scalar-relativistic r²SCAN gives an isolated Be⁰–Kr⁰ atom pair (lowest-lying electronic state obtained) an energy spacing of the two most stable electronic configurations identified at an interatomic distance of 0.35 Å of 0.19 eV, an energy spacing of the two most stable electronic configurations identified at an interatomic distance of 0.4 Å of 0.47 eV, an energy spacing of the two most stable electronic configurations identified at an interatomic distance of 0.45 Å of 0.52 eV, an energy spacing of the two most stable electronic configurations identified at an interatomic distance of 0.5 Å of 0.52 eV, an energy spacing of the two most stable electronic configurations identified at an interatomic distance of 0.6 Å of 0.40 eV and an energy spacing of the two most stable electronic configurations identified at an interatomic distance of 0.7 Å of 0.04 eV.
scalar-relativistic r²SCAN predicts that an isolated Pd⁰–Os⁰ atom pair (lowest-lying electronic state obtained) has an energy spacing of the two most stable electronic configurations identified at an interatomic distance of 1.5 Å of 0.44 eV, an energy spacing of the two most stable electronic configurations identified at an interatomic distance of 1.6 Å of 0.05 eV, an energy spacing of the two most stable electronic configurations identified at an interatomic distance of 1.8 Å of 0.71 eV, an energy spacing of the two most stable electronic configurations identified at an interatomic distance of 2 Å of 0.70 eV and an energy spacing of the two most stable electronic configurations identified at an interatomic distance of 2.2 Å of 0.46 eV.
scalar-relativistic r²SCAN predicts that an isolated Xe⁰–Hf⁰ atom pair (lowest-lying electronic state obtained) has an energy spacing of the two most stable electronic configurations identified at an interatomic distance of 1.5 Å of 0.41 eV, an energy spacing of the two most stable electronic configurations identified at an interatomic distance of 1.6 Å of 0.35 eV, an energy spacing of the two most stable electronic configurations identified at an interatomic distance of 1.8 Å of 0.07 eV, an energy spacing of the two most stable electronic configurations identified at an interatomic distance of 2 Å of 0.05 eV, an energy spacing of the two most stable electronic configurations identified at an interatomic distance of 2.2 Å of 0.04 eV and an energy spacing of the two most stable electronic configurations identified at an interatomic distance of 2.6 Å of 0.05 eV.
scalar-relativistic r²SCAN gives an isolated O⁰–Zr⁰ atom pair (lowest-lying electronic state obtained) an energy spacing of the two most stable electronic configurations identified at an interatomic distance of 0.7 Å of 0.80 eV, an energy spacing of the two most stable electronic configurations identified at an interatomic distance of 0.8 Å of 0.47 eV, an energy spacing of the two most stable electronic configurations identified at an interatomic distance of 0.9 Å of 0.25 eV, an energy spacing of the two most stable electronic configurations identified at an interatomic distance of 1 Å of 0.76 eV, an energy spacing of the two most stable electronic configurations identified at an interatomic distance of 1.1 Å of 1 eV and an energy spacing of the two most stable electronic configurations identified at an interatomic distance of 1.2 Å of 0.69 eV.